compound	symmetry	system	method	remark	surface energy σ [J/m2]
InSb(110) slab	-	d_slab = 4.7 Å	PET-OMAD-S+D3(BJ) (machine-learned potential)	-	0.59
NiAsP	Pca21	(010) surface, 5.6 Å film	GGA-PBEsol	-	0.92
rhombohedral Al₂PAs(11-20) slab	R3m, rhombohedral	d_slab = 3.9 Å	GGA-PBE	doubtful: it includes the strain energy of another functional's geometry	0.65
monoclinic Sc₂In₃AlN₆(010) slab	C2/m, monoclinic	d_slab = 4.8 Å	PET-OMAD-S (machine-learned potential)	-	1.98
tetragonal InGaBi₂(001) slab	P4₂/nmc, tetragonal	d_slab = 19.7 Å	SevenNet-l3i5 (machine-learned potential)	-	0.12
orthorhombic MgZn₂O₃(010) slab	Imm2, orthorhombic	d_slab = 9.7 Å	GGA-PBE	doubtful: it includes the strain energy of another functional's geometry	0.95
monoclinic Co₂AgCu(010) slab	Cm, monoclinic	d_slab = 5.2 Å	vdW-DF-cx	doubtful: it includes the strain energy of another functional's geometry	2.20
MnP-type IrSi(001) slab	-	d_slab = 12.5 Å	GGA-PBE	doubtful: it includes the strain energy of another functional's geometry	2.21
B1 SrS(110) slab	-	d_slab = 4.2 Å	revPBE+D3(BJ)	-	0.97
rhombohedral Hg₂SeTe(11-20) slab	R3m, rhombohedral	d_slab = 4.5 Å	GGA-PBEsol	-	0.14
hexagonal CaFI(11-20) slab	P6₃/mmc, hexagonal	d_slab = 11.0 Å	r2SCAN+D3(BJ)	doubtful: it includes the strain energy of another functional's geometry	0.21
trigonal MgHgZnTe₃(11-20) slab	P3m1, trigonal	d_slab = 4.5 Å	PET-MAD-S 1.6 (machine-learned potential)	-	0.24